Al3CuCo(11-20) (space group R3m), thickness t = 8.2 Å / SevenNet-l3i5 (machine-learned potential) / surface energy 1.07 J/m2
CdAg2P2S6 (space group C2/c), sheet, 1L nanosheet / HSE06+D3 / mean distance to the nearest neighbour 2.167 Å / height between the outermost atoms 3.523 Å / lattice constant a 6.401 Å
IrBa3C3N3(0001) (space group P63/m), thickness t = 5.7 Å / DFT-r2SCAN / mean distance to the nearest neighbour 1.766 Å / distance between the film's outermost nuclei 2.819 Å / shortest distance between two atoms 1.235 Å
In2ZnAg9 (space group P4/mmm), neutral Ag self-interstitial, 24-site supercell / r2SCAN+D3(BJ)+SOC / density of states within about 0.4 eV of the Fermi level 0.268 states/eV per atom
SnZn2Se4 (space group P-42m), neutral vacancy on the Sn sublattice, 28 atoms per supercell, pure elements as reference / PET-OMAD-S (machine-learned potential) / formation energy 2.47 eV
Sn3Pt2 (space group P63/mmc), Ga at the Sn position (10-fold site), x_Ga = 16.7% / BEEF-vdW / density of states within about 0.4 eV of the Fermi level 0.356 states/eV per atom
Zn3MgGe2O8 (space group R-3m) / vdW-DF-C09 / mean electron effective mass 0.24 m_e
PtCoZr4(101) (space group P4/mcc), thickness t = 6.2 Å / DFT-HSE06 / density of states within about 0.2 eV of the Fermi level 0.615 states/eV per atom
Ag4Cu (space group I4/mmm), neutral Cu-on-Ag antisite (next to 8 Ag and 4 Cu), 25-atom cell, Cu-rich / DFT-r2SCAN / formation energy 0.29 eV
Pt6Ni5Al (space group C2/m), (100) surface, 12.9 Å film / DFT-PBEsol / density of states within about 0.2 eV of the Fermi level 1.356 states/eV per atom / spin polarisation near the Fermi level -46.27 % / largest spin moment on one atom 0.648 μB
MgCd5STe5 (space group P3m1), neutral Cd-on-Te antisite (site 1 of 5), 36-atom cell, from the pure elements / MACE-MPA-0 (machine-learned potential) / formation energy 2.31 eV
Al3Sc2YN6 (space group P2/m) / PET-MAD-S 1.6 (machine-learned potential) / volume 10.9 Å³/atom
CuAgLa, (110) film, thickness ≈ 8 Å, indices referred to the ordered cell, Sc substituted for the outermost La / DFT-HSE06 / calculated band gap 0.00 eV
Ru5Cr(010) (space group Cm), thickness t = 5.3 Å / DFT-PBEsol / mean distance to the nearest neighbour 2.442 Å / distance between the film's outermost nuclei 3.818 Å / shortest distance between two atoms 2.336 Å
In4P3As(11-20) (space group R3m), thickness t = 6.3 Å / DFT-PBEsol / ionization energy 5.14 eV
SnSi6 (space group Cm), neutral vacancy on the Si sublattice (site 1 of 12), 42-atom supercell, Sn-rich conditions / DFT-r2SCAN (remark: doubtful: it includes the strain energy of another functional's geometry) / formation energy 1.24 eV